DFT results

Task: estimate the PBE+D4 result for a two-dimensional structure of AgF2 (argentic fluoride) (space group P21/c, #14) (2 layers thick).
Answer: average DOS within approximately ±0.2 eV of the Fermi level 0.631 states/eV per atom

Task: estimate the r2SCAN+D3(BJ) result for Cl substituting for O (site 3 of 10) in YScSiO5 (space group C2) (1 in 20) (remark: doubtful: it includes the strain energy of another functional's geometry).
Answer: substitution energy 5.83 eV

Task: estimate the vdW-DF-C09 result for GaAlLu2B8 (space group Amm2, #38) (remark: doubtful: it includes the strain energy of another functional's geometry).
Answer: E_f -0.46 eV per atom

Q: What does SevenNet-0 (machine-learned potential) give for ScV4N5 (space group P4/mmm)?
A: The atomic volume is 15.4 A^3/atom.

Q: What does WC give for a neutral missing N atom (v(N)) (next to 1 Mo and 3 W) in ordered W0.5Mo0.5N (space group P3m1, #156) (36-site supercell)?
A: The average DOS within approximately ±0.4 eV of the Fermi level is 0.659 states/eV per atom.

Q: What does LAK give for MoWTeS3 (space group P3m1, #156) (remark: doubtful: it includes the strain energy of another functional's geometry)?
A: The energy relative to the composition-weighted average of WMoTe4 and WMoS4 in their P-6m2 forms is 41.54 meV atom⁻¹.

Task: estimate the r2SCAN result for a neutral missing O atom (v(O)) (site 2 of 4) in NiLiP2O7 (space group C2, #5) (33-site supercell).
Answer: average DOS within approximately ±0.4 eV of the Fermi level 0.166 states/eV per atom, spin polarization near the Fermi level -32.24 %, total spin moment ms of the cell 5 Bohr magnetons and largest on-site spin moment 1.681 Bohr magnetons

Task: estimate the LDA result for a neutral missing Sb atom (v(Sb)) (site 2 of 2) in SrBaSb4O12 (space group P2/m, #10) (36-atom cell, chemical potentials of the pure elements) (remark: doubtful: it includes the strain energy of another functional's geometry).
Answer: energy of formation 13.27 eV

Q: What does LAK give for a neutral missing Cu atom (v(Cu)) in Cu4KS3 (space group P4/mmm, #123) (32-site supercell)?
A: The average DOS within approximately ±0.4 eV of the Fermi level is 0.556 states/eV per atom.

Task: estimate the PBE result for Cu3SbSe4 (space group I-42m, #121).
Answer: average DOS within approximately ±0.2 eV of the Fermi level 0.380 states/eV per atom

Task: estimate the PBE+D3(BJ) result for B2PN (space group Pmc21) (remark: doubtful: it includes the strain energy of another functional's geometry).
Answer: energy relative to the composition-weighted average of BN and BP in their P63mc forms 437.1 meV atom⁻¹

Q: What does HSE06@PBE give for Ga3PAs2 (space group Imm2, #44)?
A: The calculated smallest direct gap is 1.736 eV.

Q: What does PBE give for ordered Sc0.5In0.5N (space group P4/mmm, #123)?
A: The atomic volume is 12.3 A^3/atom.

Q: What does r2SCAN+D3(BJ) give for a sheet of WSSe (space group Cm) (2 layers) (remark: doubtful)?
A: The CBM effective mass is 0.32 m0.

Q: What does LDA give for a two-dimensional structure of GeSb2STe3 (space group R3m, #160) (1 ML)?
A: The calculated smallest direct gap is 0.446 eV.

Q: What does r2SCAN give for Ga2In6Se5S3 (space group Pm, #6) (remark: doubtful: it includes the strain energy of another functional's geometry)?
A: The E_f is -0.67 eV per atom.

Q: What does PBEsol give for a neutral Ga vacancy in MgCdInGa3O8 (space group R3m) (28-atom cell)?
A: The calculated widest band gap in the vicinity of the Fermi level is 1.458 eV and the calculated E_LUMO − E_HOMO is 0.000 eV.

Task: estimate the PBE result for GaIn2Al3N6 (space group P1, #1).
Answer: atomic volume 12.4 A^3/atom

Task: estimate the PBEsol result for CoRuSi2(100) (space group P21, #4) (13.7 Å thick film).
Answer: average DOS within approximately ±0.2 eV of the Fermi level 0.527 states/eV per atom, spin polarization near the Fermi level -9.94 % and largest on-site spin moment 0.558 Bohr magnetons

Q: What does PBE give for Mg5Ge (space group R32)?
A: The cell parameter a is 5.431 Å, the lattice parameter c is 15.15 Å, the density is 2.500 g cm⁻³, the mean NN distance is 3.098 Å and the shortest interatomic distance d_min is 3.097 Å.

Task: estimate the r2SCAN result for a neutral missing Au atom (v(Au)) in Ga2Au (space group Fm-3m, #225) (24-site supercell) (remark: doubtful).
Answer: average DOS within approximately ±0.4 eV of the Fermi level 0.324 states/eV per atom

Task: estimate the HSE06 result for a two-dimensional structure of BiSbTe3 (space group P2/m, #10) (2 layers thick).
Answer: calculated bandgap energy 0.72 eV

Experimentally, bulk OsS2 (pyrite, Pa-3) has an optical gap of 2.0 eV (polycrystal).
Q: What does PBE give for the (100) facet of OsS2 (osmium(IV) sulfide) (space group Pnnm, #58) (9.0 Å thick film)?
A: The calculated bandgap energy is 0.00 eV.

When bulk InGaZnO4 (phase not stated) is measured, the band gap is 3.4 eV.
Task: estimate the LDA result for the (11-20) surface of InGaZnO4 (space group R3m) (8.3 Å film).
Answer: calculated bandgap energy 1.37 eV

Q: What does PBE give for zincblende aluminum monophosphide(110) (3.9 Å thick film)?
A: The CBM depth below vacuum is 3.60 eV.

Q: What does PBEsol give for TiTaSi4(110) (space group F222, #22) (8.3 Å thick film)?
A: The mean NN distance is 2.512 Å, the geometric slab thickness excluding atomic radii is 7.247 Å and the shortest interatomic distance d_min is 2.476 Å.

Q: What does PBEsol give for Al2Ga(100) (space group C2/m, #12) (14.1 Å thick film)?
A: The E_vac − EF is 4.18 eV.

Task: estimate the r2SCAN result for HfTiSi2 (space group Pmn21).
Answer: cell parameter a 3.698 Å, unit cell dimension b 6.686 Å and lattice parameter c 5.127 Å

Task: estimate the PBEsol result for rocksalt columbium carbide(110) (12.6 Å thick film).
Answer: mean NN distance 2.169 Å, geometric slab thickness excluding atomic radii 10.99 Å and shortest interatomic distance d_min 2.079 Å

Q: What does PBE+D3(BJ) give for a neutral Sn antisite on the S site (Sn(S)) in ordered SnS0.5Se1.5 (space group Pm, #6) (24-site supercell)?
A: The average outward breathing displacement of the defect's nearest neighbours is -0.014 Å and the maximum atomic displacement in the host lattice is 0.605 Å.

Q: What does PET-MAD-S 1.6 (machine-learned potential) give for In2LiNaTe4 (space group I422, #97) (remark: doubtful: the cell and its end members may not have kept one structure)?
A: The energy relative to the composition-weighted average of NaInTe2 and LiInTe2 in their I4/mcm forms is 2.904 meV atom⁻¹.

Q: What does MACE-MPA-0 (machine-learned potential) give for Ga4AlAs5 (space group Imm2)?
A: The atomic volume is 23.6 A^3/atom.